DFT results

Crystal	Space group	System	Functional	Remark	Result
bare (110)-oriented tungsten surface	-	Cl atom (in Cl4Ta; bonded to Ta, and to W of the surface; one of 3 alike) of reacted TaCl5 (split into Cl4Ta (on W) and Cl (on W)), adsorption density 0.88 nm⁻²	RPBE ΔSCF on r²SCAN+rVV10 geometries	not checked against measurements; other products may be lower	core-level Cl 2p3/2 binding-energy shift (relative to Cl bonded to Ta in gaseous TaCl5, a mean over 5 such atoms, after adding the adsorbate-free surface's work function) -2.18 eV
H-terminated 4H-SiC(0001) (one H per surface Si atom)	-	etch step (*C)3SiH + H2O2(g) → (*C)2SiH(OH) + *C(OH) (H2O2 breaking the Si-C back bond), lateral cell size: 0.98 nm²	RPBE//r²SCAN+rVV10	not checked against measurements; on the hexagonally stacked one of this polytype's two terraces	adsorption energy before reaction (negative if bound) 0.06 eV
the reaction Co(Me-amd)2* → Co(CH3NC(CH2)NCH3)(Me-amd)* + H* on Si-terminated CoSi2(111) precovered with 2.0 Me-amd per nm²	-	1.49 nm² cell, Me-amd: N,N'-dimethylacetamidinate	rev-vdW-DF2	this method missed its lab check on clean surfaces' barriers; the layer rearranges into a higher form than its reference, and a lower one may exist	activation barrier from the adsorbed reactant 0.61 eV; energy of the transition state relative to the gas-phase reactant -1.84 eV; energy of the transition state less that on the clean surface, both relative to the gas 1.58 eV
C$_2$H$_5$ on chd-precovered Ru(0001) (1.9 chd/nm²)	-	1.59 nm² cell, chd: 1,3-cyclohexadiene	rev-vdW-DF2	-	net Bader charge on the adsorbate -0.30 e; work function change on adsorption -0.04 eV; highest harmonic wavenumber of the adsorbate 2988 cm-1
monoclinic O$_2$Zr	-	H–Y complex (H$_{\mathrm{i}}$–Y$_{\mathrm{Zr}}$), charge 0, atom: O with 1 H at 0.98 Å, 2 Zr at 2.17 to 2.27 Å, 1 Y at 2.27 Å and 1 O at 2.58 Å, 1.0 Å from the defect	r²SCAN ΔSCF	such values missed their lab check	core-level O 1s binding-energy shift (relative to the same site in the perfect crystal) 2.08 eV; core-level O 1s binding-energy shift (relative to the mean over O's sites in the perfect crystal) 1.86 eV; initial-state part of the O 1s shift (relative to the same site in the perfect crystal) 1.23 eV; final-state (screening) part of the O 1s shift (relative to the same site in the perfect crystal) 0.85 eV
Al(Me-amd)I2 adsorbed on Al/Ni-terminated NiAl(110)	-	Me-amd: N,N'-dimethylacetamidinate	detailed balance with unit sticking on optB88-vdW//rev-vdW-DF2	the same calculation in rev-vdW-DF2 missed its lab check on binding energies; some starts fell apart, so it may be short-lived	log10 of the desorption rate constant in s⁻¹ (200 °C) 1.7
hexagonal GeO$_2$	-	H–Y complex (H$_{\mathrm{i}}$–Y$_{\mathrm{Ge}}$), charge 0, C1 symmetry, atom: the defect's H, with 1 O as neighbours	r²SCAN	-	distance H···O (to the nearest acceptor that the O-H faces) 2.02 Å; distance O···O (to the nearest acceptor that the O-H faces) 3 Å; angle O-H···O (to the nearest acceptor that the O-H faces) 177 degrees
MoP	P-6m2	substitutional Cd impurity at the P site (CdP), Δμ$_i$ ≤ 0 and vacancy E$_f$ ≥ 0 as the only bounds on the rich limits, no limits from other compounds	r²SCAN	not checked against measurements	solution energy (Mo-rich, Cd from bulk Cd) 2.62 eV; solution energy (P-rich, Cd from bulk Cd) 4.03 eV
single Ag impurity atom in fluorosilicate glass (FSG) (SiOF) with 7% F	-	charge: 0, configurational average over supercells	r²SCAN	not checked against measurements; the glass is a bond-switching model	barrier to migrate 10 Å from its lowest site 0.80 eV
aminated m-HfO$_2$(001) with 3.8 bridging NH$_2$/nm² and 3.8 bridging OH/nm²	-	surface Hf atom (bonded to 6 O, and to O of the adsorbate; 1.6 Å below the adsorbate-free surface's top heavy atom) beside reacted W(CO)6 (turned into C6H2NO6W (with NH2 from the slab, on Hf)), adsorption density 0.95 nm⁻²	HSE06 ΔSCF on r²SCAN+rVV10 geometries	its lab check passed, but had no case like this; the surface is metastable, as it has a lower form; its calibration, in a metal, may not carry over; other products may be lower; less sure for a transition metal in a compound	core-level Hf 4f7/2 binding energy (from the vacuum level of the adsorbate-free surface, calibrated to one measured line) 20.81 eV
amorphous In-Ga-Zn-O (In:Ga:Zn = 4:1:1)	-	Zn atom (bonded to 4 O; 2.87 Å from the defect) at an O vacancy (charge +2; the missing O was bonded to 2 In and 1 Zn; nearest metals In at 2.3 Å, Zn at 2.4 Å, In at 2.6 Å, Zn at 2.9 Å and In at 3.1 Å)	r²SCAN	such values missed their lab check; a learned potential made the glass	quadrupole coupling C_Q of ⁶⁷Zn 10.6 MHz; field-gradient asymmetry η 0.20
theta-Al$_2$O$_3$	-	Fe$_{\mathrm{i}}$ diffusion, path: the lowest for long-range travel along one line, charge +3	r²SCAN	a rival form or path lies close; the supercell may bias an open shell's anisotropy; not checked against measurements	lowest principal value of the saddle's elastic dipole less the ground state's orientation average (positive if it expands the crystal) -7.1 eV; middle principal value of the saddle's elastic dipole less the ground state's orientation average (positive if it expands the crystal) -1.5 eV; highest principal value of the saddle's elastic dipole less the ground state's orientation average (positive if it expands the crystal) 3.5 eV
bare anatase TiO2(101)	-	reaction Ti(CF3COO)3* + CF3COOH(g) → Ti(CF3COO)4* + H* (on O) at a top Ti atom (originally bonded to 5 O), 1.55 nm² cell	r²SCAN+rVV10	not checked against measurements; a state may be metastable; the last uptake includes an O atom's return to its site	reaction energy of the ligand's uptake -1.49 eV
gas-phase ligand exchange NbH3Cp2 + SiH2Cl2 → NbH2Cp2Cl + SiH3Cl	-	-	transition-state theory with Eckart tunneling on PBE0-D3(BJ)//ωB97X-D3(BJ)	not checked against measurements; part of the path wasn't followed, so the barrier may be higher	log10 of the rate constant in cm³ molecule⁻¹ s⁻¹ (100 °C, high-pressure limit) -27.6; log10 of the rate constant in cm³ molecule⁻¹ s⁻¹ (200 °C, high-pressure limit) -24.9; log10 of the rate constant in cm³ molecule⁻¹ s⁻¹ (300 °C, high-pressure limit) -23.1; log10 of the rate constant in cm³ molecule⁻¹ s⁻¹ (400 °C, high-pressure limit) -21.8
gas-phase protolysis Pt(CH3)2(cod) + CH3CH2OH → Pt(CH3CH2O)(CH3)(cod) + CH4	-	cod: 1,5-cyclooctadiene	transition-state theory with Eckart tunneling on PW6B95-D3(BJ)//ωB97X-D3(BJ)	the same calculation in ωB97M-V missed its lab check on rates	log10 of the rate constant in cm³ molecule⁻¹ s⁻¹ (100 °C, high-pressure limit) -32.6; log10 of the rate constant in cm³ molecule⁻¹ s⁻¹ (200 °C, high-pressure limit) -29.2; log10 of the rate constant in cm³ molecule⁻¹ s⁻¹ (300 °C, high-pressure limit) -26.8; log10 of the rate constant in cm³ molecule⁻¹ s⁻¹ (400 °C, high-pressure limit) -25.2
wurtzite GaN	P63mc	Be on Ga's site, charge 0, spin 1/2, about C3v symmetry	DD-PBE0 on HSE06 geometries	-	net spin on all the Be atoms 0.01 electrons; net spin on all the Ga atoms -0.01 electrons; net spin on all the N atoms 1.00 electrons